Computed values

| Crystal | Theory | Remark | Ead, free-atom reference (negative for exothermic adsorption) [eV] |
|---|---|---|---|
| a single Co adatom on Cu(111) with Sb in a quarter of its top layer | PBEsol | the same calculation in r2SCAN+rVV10 missed its lab check on metal adatoms; the added element's arrangement is assumed | -3.222 |
| a single Hf adatom on Mo(100) | r2SCAN+rVV10 | this method missed its lab check on metal adatoms; probably depends on the cell's size; the slab's magnetism may be an artefact | -6.915 |